Calculated properties

We ran r²SCAN on Al₅V (11-21) (P6₃22) and found that its surface energy σ is 1.36 J/m2.